Computed values

* Si interstitial within a freestanding 2H-MoSe2 monolayer: r2SCAN+rVV10 + spin-orbit coupling (remark: the same atoms are lower as another defect; such values missed their lab check) (+/0) charge transition level above the VBM -0.24 eV, (+/0) charge transition level below the CBM 1.70 eV, (+1/0) charge transition level relative to the vacuum level -5.72 eV, (0/−) charge transition level above the VBM 1.80 eV, (0/−) charge transition level below the CBM -0.34 eV, (0/-1) charge transition level relative to the vacuum level -3.68 eV
* N_Mo in free-standing monolayer MoSi2N4: rev-vdW-DF2 (remark: such values missed their lab check) (−/2−) charge transition level above the VBM 2.16 eV, (−/2−) charge transition level below the CBM -0.39 eV, (-1/-2) charge transition level relative to the vacuum level -3.42 eV